Computed values

W on Hf's site next to Y on Hf's site in HfZrO4 (space group Pc) (polar orthorhombic phase, Hf and Zr in alternate (001) planes, charge 0, spin 1/2, about C1 symmetry, nucleus: O with 1 W at 1.89 Å, 1 Zr at 2.21 Å and 1 Y at 2.35 Å, 1.89 Å from the atom with the most spin) was studied in DD-PBE0 on HSE06 geometries, where its ¹⁷O hyperfine coupling (A_xx + A_yy + A_zz)/3 equals -0.63 MHz, its ¹⁷O anisotropic HFCC A_aniso (A∥ = A_iso + 2A_aniso) equals -11.3 MHz, its ¹⁷O C_Q equals 3.79 MHz and its site spin magnetisation (Voronoi-cell integration) equals 0.069 electrons. Within PBEsol on HSE06 geometries, Cl on O's site next to Sr on Zr's site in monoclinic ZrO2 (space group P21/c) (charge -2, spin 1/2, on the O site with 3 Zr at a mean 2.09 Å, about C1 symmetry, nucleus: O with 4 Zr at 2.11 to 2.40 Å, 2.14 Å from the atom with the most spin) is found to have a ¹⁷O hyperfine coupling (A_xx + A_yy + A_zz)/3 of 2.94 MHz, a ¹⁷O anisotropic HFCC A_aniso (A∥ = A_iso + 2A_aniso) of -4.93 MHz, a ¹⁷O C_Q of 0.55 MHz and a site spin magnetisation (Voronoi-cell integration) of 0.061 electrons. Within r²SCAN on HSE06 geometries, F on O's site next to La on Al's site in α-Al2O3 (space group R-3c) (charge 0, spin 1/2, about C1 symmetry, nucleus: O with 4 Al at 1.86 to 2.07 Å, 2.03 Å from the atom with the most spin) (remark: this charge is never the stable one; in a test radical the isotropic part was over 25% off the all-electron value) is found to have a ¹⁷O hyperfine coupling (A_xx + A_yy + A_zz)/3 of -104 MHz and a ¹⁷O anisotropic HFCC A_aniso (A∥ = A_iso + 2A_aniso) of -7.75 MHz. Within DD-PBE0 on HSE06 geometries, the complex formed by a substitutional titanium impurity at the hafnium site and a nitrogen interstitial defect in baddeleyite-type hafnium dioxide (charge 0, spin 1/2, about C1 symmetry, nucleus: O with 3 Hf at 2.05 to 2.09 Å, 3.17 Å from the atom with the most spin) (remark: this charge is never the stable one) is found to have a ¹⁷O hyperfine coupling (A_xx + A_yy + A_zz)/3 of -8.17 MHz, a ¹⁷O anisotropic HFCC A_aniso (A∥ = A_iso + 2A_aniso) of -4.67 MHz, a ¹⁷O C_Q of -1.21 MHz and a site spin magnetisation (Voronoi-cell integration) of 0.025 electrons. The complex formed by a substitutional lithium impurity at the gallium site and an oxygen vacancy in monoclinic gallia (charge -1, spin 1/2, on the O site with 3 Ga at a mean 1.91 Å and the Ga site with 6 O at a mean 2.00 Å, about C1 symmetry, nucleus: O with 3 Ga at 1.84 to 1.94 Å, 1.86 Å from the atom with the most spin) was studied in r²SCAN on HSE06 geometries (remark: this charge is never the stable one; in a test radical the isotropic part was over 25% off the all-electron value), where its ¹⁷O hyperfine coupling (A_xx + A_yy + A_zz)/3 equals -57.4 MHz and its ¹⁷O anisotropic HFCC A_aniso (A∥ = A_iso + 2A_aniso) equals -12.1 MHz. Ga on Mg's site next to a vacancy of Mg in MgO (space group Fm-3m) (charge +1, spin 1, about C2v symmetry, nucleus: O with 6 Mg at 2.08 to 2.14 Å, 2.95 Å from the atom with the most spin, mean of 4 alike) was studied in DD-PBE0 on HSE06 geometries, where its ¹⁷O hyperfine coupling (A_xx + A_yy + A_zz)/3 equals -1.15 MHz, its ¹⁷O anisotropic HFCC A_aniso (A∥ = A_iso + 2A_aniso) equals -1.97 MHz, its ¹⁷O C_Q equals -0.58 MHz and its site spin magnetisation (Voronoi-cell integration) equals 0.020 electrons.